{"formula": "Bi2Te3", "case": "sheet", "xc": "LAK", "electron affinity [eV]": 4.38}
{"formula": "LuTaS₂Se₂", "case": "sheet", "xc": "RPBE", "remark": "doubtful", "electron affinity [eV]": 5.61}
{"formula": "WSe₂ (tungsten diselenide)", "case": "sheet, in-plane strain: +1%, biaxial", "xc": "r2SCAN meta-GGA", "electron affinity [eV]": 3.86}
{"formula": "As2S3", "case": "sheet, +2% uniaxial strain in its plane, at right angles to a shortest lattice vector", "xc": "HSE06@PBE", "electron affinity [eV]": 3.03}